First-principles data

- Ga4InCu2 (C2/m), under biaxial strain of +1.5% in the (100) plane: PBEsol (remark: doubtful) energy relative to the unstrained cell 1.736 meV/atom
- SiO2 (Ia-3d), under biaxial strain of +1.5% in the (111) plane: PET-OMAD-S (machine-learned potential) energy relative to the unstrained cell 3.176 meV/atom, mean in-plane stress, positive in tension 2.005 GPa